Computed values

ferroelectric orthorhombic HfO₂, carbon at the oxygen position next to silicon at the hafnium position, most favourable atomic arrangement for each defect charge by HSE (remark: the supercell may bias an open shell's anisotropy; not checked against measurements) → ΔE^f (q = +1, E_F = E_v, hydrostatic, ΔV/V_0 = -1.5%) -27 meV, ΔE^f (q = +1, E_F = E_v, hydrostatic, ΔV/V_0 = +1.5%) 10 meV, formation enthalpy change of the defect in charge state +1 with -2% equibiaxial strain in the (001) plane, Fermi energy at the valence-band edge 241 meV, formation enthalpy change of the defect in charge state +1 with +2% equibiaxial strain in the (001) plane, Fermi energy at the valence-band edge -292 meV, formation energy change ΔE_form at the VBM for defect charge +1 (uniaxial stress ∥ [100], -1% strain) 24 meV, formation energy change ΔE_form at the VBM for defect charge +1 (uniaxial stress ∥ [100], +1% strain) -31 meV
4H-SiC, carbon monovacancy next to a carbon monovacancy, most favourable atomic arrangement for each defect charge by HSE (remark: not checked against measurements) → hydrostatic strain-induced shift in formation energy for charge state q = 0 at ΔV/V = -1.5% -63 meV, hydrostatic strain-induced shift in formation energy for charge state q = 0 at ΔV/V = +1.5% 41 meV, ΔE_form (-2% biaxial strain, (001) plane, q = 0) -365 meV, ΔE_form (+2% biaxial strain, (001) plane, q = 0) 89 meV, change in defect formation energy at -1% strain under uniaxial stress along [100] for charge state 0, most favorable orientation -211 meV, change in defect formation energy at +1% strain under uniaxial stress along [100] for charge state 0, most favorable orientation -102 meV
wurtzite GaN, hydrogen at an interstitial site, most favourable atomic arrangement for each defect charge by HSE (remark: not checked against measurements) → ΔE^f (q = +1, E_F = E_v, hydrostatic, ΔV/V_0 = -1.5%) 129 meV, ΔE^f (q = +1, E_F = E_v, hydrostatic, ΔV/V_0 = +1.5%) -127 meV, formation enthalpy change of the defect in charge state +1 with -2% equibiaxial strain in the (001) plane, Fermi energy at the valence-band edge 252 meV, formation enthalpy change of the defect in charge state +1 with +2% equibiaxial strain in the (001) plane, Fermi energy at the valence-band edge -97 meV, formation energy change ΔE_form at the VBM for defect charge +1 (uniaxial stress ∥ [100], -1% strain) 78 meV, formation energy change ΔE_form at the VBM for defect charge +1 (uniaxial stress ∥ [100], +1% strain) -5 meV
corundum (Al₂O₃), fluorine at the oxygen position next to magnesium at the aluminum position, most favourable atomic arrangement for each defect charge by HSE (remark: the supercell may bias an open shell's anisotropy; not checked against measurements) → ΔE^f (q = +1, E_F = E_v, hydrostatic, ΔV/V_0 = -1.5%) 143 meV, ΔE^f (q = +1, E_F = E_v, hydrostatic, ΔV/V_0 = +1.5%) -144 meV, formation enthalpy change of the defect in charge state +1 with -2% equibiaxial strain in the (001) plane, Fermi energy at the valence-band edge 365 meV, formation enthalpy change of the defect in charge state +1 with +2% equibiaxial strain in the (001) plane, Fermi energy at the valence-band edge -200 meV, E_form(ε = -1%) − E_form(ε = 0), uniaxial σ ∥ [100], q = +1, E_F = E_V, lowest-energy orientation 40 meV, E_form(ε = +1%) − E_form(ε = 0), uniaxial σ ∥ [100], q = +1, E_F = E_V, lowest-energy orientation -51 meV
diamond cubic Si (Fd-3m), interstitial Mn, in its lowest form at each charge by HSE → hydrostatic strain-induced shift in formation energy for charge state q = 0 at ΔV/V = -1.5% 33 meV, hydrostatic strain-induced shift in formation energy for charge state q = 0 at ΔV/V = +1.5% -32 meV, formation energy shift for q = 0 under -2% in-plane biaxial strain on (001), energetically preferred orientation 3 meV, change in defect formation energy at -1% strain under uniaxial stress along [110] for charge state 0, most favorable orientation 2 meV, change in defect formation energy at +1% strain under uniaxial stress along [110] for charge state 0, most favorable orientation -31 meV
β-Ga₂O₃ (C2/m), carbon at the oxygen position next to hydrogen at an interstitial site, most favourable atomic arrangement for each defect charge by HSE (remark: not checked against measurements) → ΔE^f (q = +3, E_F = E_v, hydrostatic, ΔV/V_0 = -1.5%) 150 meV, ΔE^f (q = +3, E_F = E_v, hydrostatic, ΔV/V_0 = +1.5%) -155 meV, formation enthalpy change of the defect in charge state +3 with -2% equibiaxial strain in the (001) plane, Fermi energy at the valence-band edge 8 meV, formation enthalpy change of the defect in charge state +3 with +2% equibiaxial strain in the (001) plane, Fermi energy at the valence-band edge 256 meV, formation energy change ΔE_form at the VBM for defect charge +3 (uniaxial stress ∥ [100], -1% strain) -112 meV, formation energy change ΔE_form at the VBM for defect charge +3 (uniaxial stress ∥ [100], +1% strain) 116 meV
InGaZnO₄ (P2/m), nitrogen at the oxygen position next to an indium monovacancy, ordered-cation model, ground-state structure for each q by HSE (remark: the supercell may bias an open shell's anisotropy; not checked against measurements) → ΔE^f (q = +1, E_F = E_v, hydrostatic, ΔV/V_0 = -1.5%) 105 meV, formation enthalpy change of the defect in charge state +1 with +2% equibiaxial strain in the (001) plane, Fermi energy at the valence-band edge 122 meV, formation energy change ΔE_form at the VBM for defect charge +1 (uniaxial stress ∥ [100], +1% strain) -36 meV
C (Fd-3m), Ga on C's site, in its lowest form at each charge by HSE → ΔE^f (q = +1, E_F = E_v, hydrostatic, ΔV/V_0 = -1.5%) 477 meV, ΔE^f (q = +1, E_F = E_v, hydrostatic, ΔV/V_0 = +1.5%) -466 meV, change in defect formation energy at -2% biaxial strain in the (001) plane, most favorable orientation, charge state +1, Fermi level at the VBM 1104 meV, E_form(ε = -1%) − E_form(ε = 0), uniaxial σ ∥ [110], q = +1, E_F = E_V, lowest-energy orientation 286 meV, E_form(ε = +1%) − E_form(ε = 0), uniaxial σ ∥ [110], q = +1, E_F = E_V, lowest-energy orientation -268 meV